Computed values

Formula & System & Method & Remark & Barrier height from the molecule's lowest-energy configuration adjacent to the bond [eV] \\
\hline
densified a-SiO$_2$ & reaction Si-O + H2O → Si-OH + H-O of one molecule with one Si-O bond, at the bond site of the lowest-energy saddle point identified & r2SCAN+rVV10 & barely checked against measurements; the glass is a bond-switching model; probably about 0.2 eV too low, to judge by coupled cluster on molecules & 0.51 \\